Calculated properties

| crystal | symmetry | case | theory | remark | work function [eV] |
|---|---|---|---|---|---|
| Ir2Co3 | I4/mmm | (110) surface, 5.6 Å film | HSE | doubtful | 4.74 |
| ScNbSi (100) | P4/nmm | 9.6 Å thick layer | r2SCAN+rVV10 | - | 3.84 |
| Fe6Ga2Al (100) | C2/m | 5.9 Å thick layer | r2SCAN+rVV10 | - | 3.80 |
| ordered Zr0.5Ti0.5Pd | - | thin (110)-oriented layer, about 13 Å thick, orientation given in the ordered crystal's axes, with platinum in place of the outermost palladium | GGA-PBEsol | - | 3.94 |
| PuSi | Pnma | (001) surface, 11.2 Å film | GGA-PBEsol | - | 3.50 |
| Ta5RhPt4 | P4/mmm | (110) surface, 7.9 Å film | GGA-PBEsol | - | 4.68 |
| LaGaAl3 (100) | I4mm | 4.3 Å thick layer | GGA-PBEsol | - | 4.14 |
| InTeS2 (11-20) | R-3m | 5.7 Å thick layer | GGA-PBEsol | - | 4.37 |
| BaRhCu2 | - | thin (11-20)-oriented layer, around 8 Å in thickness, indices relative to the ordered structure's axes | GGA-PBEsol | - | 3.44 |
| Pt4Si (100) | P4/nmm | 7.9 Å thick layer | r²SCAN | - | 5.30 |
| SrMg4Ag2 | P42/mnm | (001) surface, 4.6 Å film | r²SCAN | doubtful | 3.41 |
| ZrCd (110) | P4/nmm | 6.5 Å thick layer | r²SCAN | - | 3.69 |
| WMo2Ru3 (11-20) | P-6m2 | 8.2 Å thick layer | HSE | - | 4.18 |
| ScZr4In (010) | Cmmm | 7.1 Å thick layer | mBEEF | - | 3.74 |
| Ag2Cu5 (100) | I4/mmm | 5.5 Å thick layer | GGA-PBEsol | - | 4.58 |
| Ti6NO2 (11-20) | P-31m | 10.2 Å thick layer | PBEsol+U | - | 3.59 |
| Sc4FeCo3 (100) | I4/mmm | 8.7 Å thick layer | HSE | - | 3.91 |
| Zr4SnC2Se | P-6m2 | (11-20) surface, 5.1 Å film | GGA-PBEsol | - | 3.52 |
| CaY2As2 (100) | P4/mbm | 3.9 Å thick layer | GGA-PBEsol | - | 3.22 |
| CaZn (11-20) | R-3m | 4.3 Å thick layer | r²SCAN | - | 3.02 |
| Y5Ir2 | - | thin (001)-oriented layer, ca. 7 Å thick, outermost iridium exchanged for copper | HSE | - | 3.15 |
| ScPt4Al3 (11-20) | R-3m | 10.7 Å thick layer | r²SCAN | - | 4.70 |
| CaRuIrSi2 (100) | I-4m2 | 6.2 Å thick layer | r2SCAN+SOC | - | 4.31 |
| CaY2Pd | P4/mmm | (110) surface, 7.5 Å film | GGA-PBEsol | - | 2.98 |
| ordered Hf0.5Ti0.5WO4 (001) | Immm | 6.9 Å thick layer | GGA-PBEsol | - | 5.23 |
| PdNi2 | P-3m1 | (10-10) surface, 9.0 Å film | vdW-DF2 | - | 5.26 |
| ZrAuZn2 (110) | F-43m | 6.8 Å thick layer | GGA-PBEsol | - | 4.27 |
| Au2Sn (110) | I4/mmm | 13.1 Å thick layer | r2SCAN+SOC | - | 4.58 |
| MgZrSn (100) | P4/nmm | 10.2 Å thick layer | DFT-LDA | - | 4.12 |
| CrMnSe4 | P2/m | 2D sheet, 1L | rVV10 | - | 5.57 |
| Ti2PdCu2 (110) | P4/nmm | 9.0 Å thick layer | HSE | - | 4.47 |
| Ti6NiAs2 | - | thin (10-10)-oriented layer, about 12 Å thick, orientation given in the ordered crystal's axes, with zirconium in place of the outermost titanium | GGA-PBEsol | - | 3.63 |